Q: What does DFT-r2SCAN give for Fe2Pt3Ni4 (space group C2/m)?
A: The net magnetization is 1.17 μB/atom.

Q: What does DFT-PBEsol give for a C<sub>N</sub> center (site 1 of 7) in Zr<sub>3</sub>Ti<sub>3</sub>NbN<sub>7</sub> (space group Cm) (1/21 substitution)?
A: The ΔE<sub>sub</sub> is 1.74 eV.

Task: estimate the DFT-PBEsol result for K2HfH6 (space group P-62m) (remark: without LO-TO splitting).
Answer: highest optical phonon frequency at Γ 1406 1/cm

Task: estimate the DFT-HSE06 result for a Zn<sub>Si</sub> center in CsCl-type CoSi (1/16 substitution) (remark: doubtful).
Answer: ΔE<sub>sub</sub> -0.51 eV

Task: estimate the MS2 result for a Vac<sub>Ca</sub><sup>0</sup> center in CaZn<sub>2</sub>AlSi (space group I-4m2) (25-atom cell, μ<sub>i</sub> = μ<sub>i</sub>(pure element)) (remark: doubtful: it includes the strain energy of another functional's geometry).
Answer: energy of formation 2.93 eV

Task: estimate the DFT-r2SCAN result for substitutional N on the O site (site 1 of 9) in triclinic O9 S2 U1 (space group P-1) (1-in-18 replacement).
Answer: ΔE<sub>sub</sub> 4.74 eV

Q: What does r2SCAN+D3(BJ) give for a Be<sub>Sn</sub> center in orthorhombic Cd<sub>2</sub>SnO<sub>4</sub> (1/4 substitution) (remark: doubtful: the cell isn't fully relaxed)?
A: The calculated largest gap near E<sub>F</sub> is 0.604 eV and the calculated E<sub>gap</sub> (HOMO-LUMO) is 0.181 eV.

Task: estimate the r2SCAN0 result for Rb<sub>2</sub>Mn<sub>3</sub>Se<sub>4</sub> (space group Ibam) (remark: not the ground state).
Answer: calculated largest gap near E<sub>F</sub> 3.272 eV, calculated E<sub>gap</sub> (HOMO-LUMO) 3.272 eV and largest atomic spin magnetic moment 4.552 μB